Computed values

| Formula | Space group | Functional | Effective mass of electrons [m_e] |
|---|---|---|---|
| CsPb2PuBr8 | P2/m, #10 | r2SCAN+rVV10 | 11.00 |
| Ca2NiC4 | Ibam, #72 | DFT-r2SCAN | 0.45 |
| C16H13NO7Zn | P-1, #2 | r2SCAN+rVV10 | 8.40 |
| K3B3O4(OH)4·2H2O | Cmc2_1, #36 | DFT-r2SCAN | 0.62 |
| CrSnSe2 | P1, #1 | DFT-r2SCAN | 1.40 |
| 6H-Ba3SrTa2O9 | - | DFT-r2SCAN | 2.00 |
| Na3LiCoTeO6 | C2 | r2SCAN+U | 0.49 |
| Sr3Ga2HfO8 | P-3m1, #164 | DFT-r2SCAN | 0.43 |
| Ba9La3Mg5Nb7O36 | Pmm2, #25 | DFT-r2SCAN | 1.40 |
| BaVOF4 | Pca2_1, #29 | r2SCAN+U | 5.50 |
| C14H12Cl2N2O | P-1 | r2SCAN+rVV10 | 8.00 |
| KAlBr6 | P1, #1 | r2SCAN+rVV10 | 3.90 |
| Ag2HgGeO4 | Fmm2, #42 | HSE06 + SOC | 0.26 |
| Cu3MgScSe4 | P-43m, #215 | DFT-r2SCAN | 0.34 |
| CeAg2ZnF8 | P-1 | DFT-r2SCAN | 17.00 |
| Na2(NH3)H2 | Cm, #8 | r2SCAN+rVV10 | 1.20 |